PtInSn (space group F-43m), (211) surface
functional: DFT (r2SCAN)
surface energy σ: 1.01 J m-2

(20-23)-oriented Ba<sub>2</sub>Ir surface (space group P6<sub>3</sub>/mmc, hexagonal)
functional: r2SCAN+rVV10
surface energy σ: 0.25 J m-2

(110)-oriented BaCu<sub>2</sub>Si<sub>2</sub> surface (space group I4/mmm, tetragonal)
functional: DFT (r2SCAN)
surface energy σ: 0.78 J m-2

(001)-oriented alpha'-Sr<sub>2</sub>SiO<sub>4</sub> surface
functional: DFT (r2SCAN)
surface energy σ: 0.84 J m-2

(011)-oriented ScNiAl surface (space group Cmcm, orthorhombic), no spin
functional: DFT (r2SCAN)
surface energy σ: 1.74 J m-2

(0001)-oriented MgZn<sub>2</sub>As<sub>2</sub> surface (space group P-3m1, trigonal)
functional: DFT (r2SCAN)
surface energy σ: 0.54 J m-2

(0001)-oriented Ni<sub>2</sub>In<sub>2</sub>Sn surface (space group P3m1, trigonal), no spin
functional: DFT (r2SCAN)
surface energy σ: 0.96 J m-2

(001)-oriented AuGe<sub>6</sub>P<sub>6</sub> surface (space group C2/m, monoclinic)
functional: DFT (r2SCAN)
surface energy σ: 0.16 J m-2